DFT results

r2SCAN+rVV10 gives the band of the Si-O stretch of OH bonded to Si (one mode per cell) at the reacting site after the step Hf-O-H* + Hf(NMe2)4 → Hf-O-Hf(NMe2)3* + HNMe2 (earlier: HfCl4 binds at O-H and loses Cl as HCl, then H2O replaces the grafted group's Cl with OH, releasing HCl (three times)) on α-cristobalite SiO2(101) surface with 4.9 single silanol groups per nm² (A_cell = 1.6 nm²) (remark: not checked against measurements; the product may have lower forms) an out-of-plane IR intensity per cell of 32 km/mol.